Simulation summary

Formula	Method	Remark	Result
the reaction AlH2Cl* → AlH2* + Cl* on Al-terminated θ-CuAl2(001)	optB88-vdW//rev-vdW-DF2	the same calculation in rev-vdW-DF2 missed its lab check	activation barrier from the adsorbed reactant 0.18 eV; energy of the transition state relative to the gas-phase reactant -1.55 eV
BHCl* → BCl* + H* on Mo(110)	optB88-vdW//rev-vdW-DF2	the same calculation in rev-vdW-DF2 missed its lab check	activation barrier from the adsorbed reactant 0.25 eV